DFT results

Calculations on Ba2HgP2 (Cmc21) with PBEsol yield a cell volume per atom of 29.3 Å3/atom.
Calculations on Zr2VS4Se2 (Cm, no. 8) with vdW-DF2 yield a near-Fermi-level density of states (DOS, window half-width ≈ 0.2 eV) of 0.480 states/eV per atom, a spin polarization near EF of 90.94 % and a max. atomic spin moment ms of 1.226 Bohr magnetons.